formula & symmetry & system & method & remark & result \\
\hline
monoclinic ZrO2 & - & Ag replacing Zr, charge -2, spin 1/2, about C1 symmetry, nucleus: Zr with 7 O at 1.97 to 2.28 Å, 3.84 Å from the atom with the most spin & HSE06 & - & net spin on the atom (in its Voronoi cell) 0.007 electrons; net s spin on the atom (in its PAW sphere) 0.001 electrons; net p spin on the atom (in its PAW sphere) 0.001 electrons; net d spin on the atom (in its PAW sphere) 0.006 electrons \\
C & Fd-3m & S on C's site next to interstitial C, charge +1, spin 1/2, about C1 symmetry, nucleus: C with 3 C at 1.33 to 1.44 Å, part of the defect and with the most spin & r2SCAN on HSE06 geometries & - & net spin on the atom (in its Voronoi cell) 0.660 electrons \\
wurtzite AlN & P6_3mc & Y replacing Al, charge +1, spin 1/2, about Cs symmetry, nucleus: Y with 5 N at 2.14 to 2.84 Å, part of the defect, 2.21 Å from the atom with the most spin & HSE06 & - & net spin on the atom (in its Voronoi cell) 0.053 electrons; net s spin on the atom (in its PAW sphere) 0.001 electrons; net p spin on the atom (in its PAW sphere) 0.066 electrons; net d spin on the atom (in its PAW sphere) 0.065 electrons; net f spin on the atom (in its PAW sphere) 0.007 electrons \\
4H-SiC & P6_3mc & Mg–O defect pair (Mg_Si–O_C), 4H polytype, charge +1, spin 1/2, on the hexagonal site of C and the quasi-cubic site of Si, about C1 symmetry, nucleus: Si with 4 C at 1.85 to 1.89 Å, 1.85 Å from the atom with the most spin, the higher in isotropic coupling's size of 2 such & PBEsol on HSE06 geometries & - & net spin on the atom (in its Voronoi cell) 0.008 electrons \\
monoclinic HfO2 & P2_1/c & In–Si defect pair (In_Hf–Si_Hf), charge 0, spin 1/2, about C1 symmetry, nucleus: Hf with 7 O at 2.03 to 2.25 Å, 2.22 Å from the atom with the most spin & DD-PBE0 on HSE06 geometries & a lower, rearranged state exists & net spin on the atom (in its Voronoi cell) -0.014 electrons \\
diamond cubic Si & Fd-3m & S on Si's site next to interstitial F, charge 0, spin 1/2, about Cs symmetry, nucleus: Si with 4 Si at 2.36 to 2.37 Å, 5.88 Å from the atom with the most spin, mean of 2 alike & DD-PBE0 on HSE06 geometries & probably depends on the cell's size; sensitive to the k-mesh & net spin on the atom (in its Voronoi cell) 0.007 electrons \\
α-quartz SiO2 & - & Zr–K defect pair (Zr_Si–K_i), charge 0, spin 1/2, about C1 symmetry, nucleus: Zr with 4 O at 1.98 to 2.03 Å, part of the defect and with the most spin & PBEsol on HSE06 geometries & this charge is never the stable one & net spin on the atom (in its Voronoi cell) 0.571 electrons \\
zincblende InP & - & Se–vacancy defect pair (Se_P–v_P), charge +1, spin 1/2, about C1 symmetry, nucleus: Se with 4 In at 2.67 to 3.10 Å, part of the defect, 6.17 Å from the atom with the most spin & PBEsol on HSE06 geometries & this charge is never the stable one & net spin on the atom (in its Voronoi cell) 0.019 electrons \\
zincblende SiGe & - & Fe replacing Si, an ordered alloy, charge -1, spin 5/2, about Td symmetry, nucleus: Ge with 3 Si at 2.39 Å and 1 Fe at 2.43 Å, 2.43 Å from the atom with the most spin, mean of 4 alike & DD-PBE0 on HSE06 geometries & the ground state is unsure & net spin on the atom (in its Voronoi cell) 0.116 electrons \\
HfZrO4 & Pc & Si–vacancy defect pair (Si_Hf–v_O), polar orthorhombic phase, Hf and Zr in alternate (001) planes, charge -1, spin 1/2, on the O site with 2 Hf and 1 Zr at a mean 2.11 Å, about C1 symmetry, nucleus: Si with 2 O at 1.72 to 1.73 Å, part of the defect and with the most spin & PBEsol on HSE06 geometries & - & net spin on the atom (in its Voronoi cell) 0.408 electrons \\
hexagonal La2O3 & P-3m1 & Y on La's site next to interstitial H, charge 0, spin 1/2, about Cs symmetry, nucleus: Y with 7 O at 2.24 to 2.74 Å, part of the defect, 4.8 Å from the atom with the most spin & PBEsol on HSE06 geometries & this charge is never the stable one & net spin on the atom (in its Voronoi cell) 0.003 electrons \\
tetragonal HfSiO4 & I4_1/amd & B–Si defect pair (B_Si–Si_Hf), charge 0, spin 1/2, about C1 symmetry, nucleus: Si with 4 O at 1.57 to 1.67 Å, 3.25 Å from the atom with the most spin & HSE06 & a lower, rearranged state exists & net spin on the atom (in its Voronoi cell) 0.000 electrons \\
rutile SnO2 & - & Y replacing Sn, charge 0, spin 1/2, about Cs symmetry, nucleus: Sn with 6 O at 1.99 to 2.15 Å, 2.15 Å from the atom with the most spin & DD-PBE0 on HSE06 geometries & - & net spin on the atom (in its Voronoi cell) -0.006 electrons \\
cubic BN & - & vanadium replacing B, charge -1, spin 3/2, about C3v symmetry, nucleus: B with 4 N at 1.50 to 1.59 Å, 2.57 Å from the atom with the most spin, mean of 3 alike & HSE06 & - & net spin on the atom (in its Voronoi cell) 0.018 electrons; net s spin on the atom (in its PAW sphere) 0.002 electrons; net p spin on the atom (in its PAW sphere) 0.007 electrons \\
α-Al2O3 & - & Cr replacing Al, charge +1, spin 1, about C1 symmetry, nucleus: Al with 6 O at 1.83 to 2.02 Å, 2.83 Å from the atom with the most spin & PBEsol on HSE06 geometries & - & net spin on the atom (in its Voronoi cell) 0.002 electrons \\
zincite (ZnO) & - & Ag–N defect pair (Ag_Zn–N_O), charge +2, spin 1, about Cs symmetry, nucleus: O with 4 Zn at 1.91 to 2.06 Å, 4.68 Å from the atom with the most spin & r2SCAN on HSE06 geometries & - & net spin on the atom (in its Voronoi cell) -0.009 electrons \\
C-type Y2O3 & - & Al–Zr defect pair (Al_Y–Zr_Y), charge 0, spin 1/2, on the Y site with 6 O at a mean 2.28 Å and the Y site with 6 O at a mean 2.28 Å, about C1 symmetry, nucleus: Zr with 6 O at 2.01 to 2.23 Å, part of the defect, 6.01 Å from the atom with the most spin & PBEsol on HSE06 geometries & - & net spin on the atom (in its Voronoi cell) 0.001 electrons \\
Si2N2O & Cmc21 & Mn on Si's site, charge 0, spin 3/2, about C1 symmetry, nucleus: Si with 1 O at 1.62 Å and 3 N at 1.71 to 1.73 Å, 3.03 Å from the atom with the most spin & DD-PBE0 on HSE06 geometries & - & net spin on the atom (in its Voronoi cell) 0.008 electrons \\
zinc-blende GaP & F-43m & Si on Ga's site next to a vacancy of P, charge +1, spin 1/2, about Cs symmetry, nucleus: Si with 3 P at 2.29 Å, part of the defect and with the most spin & PBEsol on HSE06 geometries & this charge is never the stable one & net spin on the atom (in its Voronoi cell) 0.327 electrons \\